Computed values

Calculations on Si on Hf's site next to W on Hf's site in monoclinic HfO2 (P21/c) (net spin 1 μB at charge -1 and 2 μB at charge -2, in a metastable form at charge -2) with DFT-r2SCAN (remark: may be a broken-symmetry spin state; such energies were too low in their lab check) yield a vertical photoionization energy for electron emission from charge state -2 of 1.26 eV.